bare tetragonal SrTiO3(001), TiO2-ended, ordered monolayer of C6H6O (R-OH → RO* + H*, R = phenyl, H* on a surface anion), 2.2 molecules per nm², 2 per cell
functional: BEEF-vdW on rev-vdW-DF2 geometries
remark: this kind of calculation missed its lab check; such changes were mostly too negative
work function shift ΔΦ on coating (vacuum-level step, excluding band bending): 0.16 eV